With HSE06, we obtain for Zr on La's site next to a vacancy of O in hexagonal La2O3 (P-3m1) (charge 0, spin 1/2, on the O site with 4 La at a mean 2.39 Å, about Cs symmetry, nucleus: La with 6 O at 2.34 to 2.78 Å, 3.76 Å from the atom with the most spin) (remark: hardly checked against measurements for such a metal; this charge is never the stable one; the orbital term is left out, and may be large; the isotropic part lacks core polarization) a ¹³⁹La isotropic hyperfine coupling constant of 94.8 MHz and an anisotropic ¹³⁹La hyperfine coupling constant b (A∥ = a + 2b) of 12.3 MHz.